DFT results

InGaZnO4 [P2/m], interstitial F, Ga and Zn ordered in rows, charge 0, spin 1/2, about Cs symmetry, nucleus: Ga with 5 O at 1.94 to 2.11 Å and 1 F at 2.03 Å, 4.26 Å from the atom with the most spin by PBEsol on HSE06 geometries -> ⁶⁹Ga quadrupolar coupling constant CQ 5.87 MHz, site spin magnetisation (Voronoi-cell integration) 0.001 electrons
HCl adsorbed on amorphous HfO2 with 6.7 OH per nm², coverage 0.84 per nm², intact by r2SCAN+rVV10 (remark: one small patch, and a learned potential made the glass; at best metastable, as a reacted form is lower in r2SCAN+rVV10) -> net atoms-in-molecules (Bader) charge on the adsorbate -0.09 e, E_vac(after adsorption) − E_vac(before adsorption) 0.68 eV
wz-GaN:Mg,Nb with 4.17% Mg and 2.08% Nb as percentages of all cation sites, zero external stress, random alloy modelled by one Ga₄₅Mg₂NbN₄₈ SQS by LDA (remark: not checked against measurements) -> cell length a 3.166 Å, c-axis length 5.148 Å
gaseous TaEt by PBE0-D3(BJ) -> energy of the quintet relative to the triplet 4.9 kJ/mol, ΔE(BS singlet − triplet) 21.5 kJ/mol